HZO in Pc, #7, substitutional tungsten on the hafnium site paired with substitutional silicon on the hafnium site, polar orthorhombic phase, Hf and Zr in alternate (001) planes, charge +1, spin 1/2, about C1 symmetry, nucleus: Zr with 7 O at 2.05 to 2.26 Å, 3.38 Å from the atom with the most spin
functional: DD-PBE0 on HSE06 geometries
remark: not checked against measurements
CQ(⁹¹Zr): -21.1 MHz

amorphous 5:1:3 indium-gallium-zinc oxide, O atom (bonded to 2 In and 2 Zn at 1.97 to 2.09 Å), non-defective cell, melt-quench realization 5
functional: r²SCAN
remark: such values missed their lab check; a learned potential made the glass; the sign means little, as η is near 1
oxygen-17 quadrupolar coupling C_Q: 2.39 MHz
ηQ: 0.95

reactant complex (RC) for the ligand-exchange reaction Rh(CH2CHCH2)(CO)2 + In(CH3)3 → Rh(CH3)(CO)2 + In(CH2CHCH2)(CH3)2 in the gas phase, in the singlet electronic state
functional: ωB97X-D3(BJ)
indium–carbon distance for the bond that the reaction forms: 3.47 angstrom
Mayer bond order of the In–C bond formed in the reaction: 0.00

Mg migration along the Σ5 (310)[001] symmetric tilt grain boundary in fcc Cu
functional: r²SCAN
remark: this method missed its lab check
segregation energy from the energetically most favorable site in bulk copper (negative if exothermic): -0.93 eV

OH-terminated m-ZrO2(001) (7.5 bridging OH nm⁻²), C atom (in C4H10AlO; bonded to 3 H and Al) of the adsorbed product of the step O-H* + AlMe2(OiPr) → O-AlMe(OiPr)* + CH4, 0.93 nm⁻² coverage
functional: r2SCAN ΔSCF on r2SCAN+rVV10 geometries
remark: its lab check passed, but had no case like this; the product may have lower forms
binding energy Eb of the carbon 1s level with respect to the vacuum level of the surface without adsorbates (calibrated to one measured line): 288.15 eV

[Ga(C6H4O2)3]³⁻(aq), octahedral, singlet, ligand bound by 6 phenolic O; ligand, in any protonation state: catecholate
functional: ωB97M-V/SMD//B3LYP-D4 with 12 explicit outer waters
total IAO charge of the explicit outer hydration shell: -0.68 e

gas-phase reaction Hf(CH3O)(MeCp)2(CH3) + cyclo[NHSiH2NHSiH2] → Hf(NHSiH2NHSiH2(cyclo[C(CH3)CHCHCHCH]))(CH3O)(MeCp)(CH3), second reactant: a molecular model of a silazane ring of two Si; surface modeled: silicon nitride
functional: transition-state theory with Eckart tunneling on r2SCAN-D4//ωB97X-D3(BJ)
remark: not checked against measurements; another of the model's groups binds in the highest saddle, which may lie too low; a structure keeps a stray imaginary mode; part of the path wasn't followed, so the barrier may be higher
log₁₀ of the second-order rate constant (cm³ molecule⁻¹ s⁻¹) in the infinite-pressure limit at 100 °C: -27.5
log₁₀ of the second-order rate constant (cm³ molecule⁻¹ s⁻¹) in the infinite-pressure limit at 200 °C: -25.2
log₁₀ of the second-order rate constant (cm³ molecule⁻¹ s⁻¹) in the infinite-pressure limit at 300 °C: -23.6
log₁₀ of the second-order rate constant (cm³ molecule⁻¹ s⁻¹) in the infinite-pressure limit at 400 °C: -22.5

hydroxylated m-HfO2(-111) with 2.3 terminal OH, 2.3 bridging OH and 2.3 H2O per nm², C atom (bonded to 3 H and C; C-C 1.48 Å) of intact adsorbed acetylacetone (enol), 0.76 nm⁻² coverage
functional: r2SCAN ΔSCF on r2SCAN+rVV10 geometries
remark: not checked against measurements; at best metastable, as a reacted form is lower
C 1s CLS (zero at C attached to 3 H and C in gas-phase acacH, with a heavy-atom bond length of 1.49 Å): 0.25 eV
initial-state part of the C 1s shift (relative to C bonded to 3 H and C in gaseous Hacac, 1.49 Å from its heavy neighbour): 1.08 eV
final-state (screening) part of the C 1s shift (relative to C bonded to 3 H and C in gaseous Hacac, 1.49 Å from its heavy neighbour): -0.83 eV

reaction Ni(tmeda)Cl2(g) + 2 Al(C2H5)3(g) → Ni(s) + 2 Al(C2H5)2Cl(g) + tmeda(g) + C2H4(g) + C2H6(g), tmeda: tetramethylethylenediamine
functional: RPBE//rev-vdW-DF2
remark: this method missed its lab check, putting depositions too far uphill
ΔrG at 200 °C, pi = 1 bar for every gas: -3.67 eV
ΔrG at 300 °C, pi = 1 bar for every gas: -3.97 eV
ΔrG at 400 °C, pi = 1 bar for every gas: -4.27 eV

the reactant complex of the gas-phase protolysis Ta(CH3O)I4 + CH3OH → Ta(CH3O)2I3 + HI, singlet
functional: ωB97X-D3(BJ)
entropy minus the summed entropies of the isolated reactants, all at 1 bar and 298 K: -161.2 J/(mol K)
q_Hirshfeld (first reactant fragment): -0.20 e

gallium aluminum phosphide Ga3AlP4 in P-43m, #215, substitutional calcium on the gallium site, chemically ordered alloy
functional: r2SCAN with HSE06 band edges
remark: this method missed its lab check
highest stable defect charge state: 0.00 e
lower limit of the stable charge states: -1 e

BeTe in F-43m, in tension along [111], other stresses relaxed
functional: r²SCAN
lateral strain ε_lat parallel to [1-10] at 1% axial extension: -0.2 %
lateral strain ε_lat parallel to [1-10] at 2.5% axial extension: -0.4 %
lateral strain ε_lat parallel to [1-10] at 5% axial extension: -0.7 %
lateral strain ε_lat parallel to [1-10] at 7.5% axial extension: -1.0 %
lateral strain ε_lat parallel to [1-10] at 10% axial extension: -1.2 %
lateral strain ε_lat parallel to [1-10] at 12.5% axial extension: -1.3 %